Calculations on Ag1 Cs2 F4 (Cmce) with optB86b-vdW yield an Ag spin moment of 0.43 Bohr magnetons.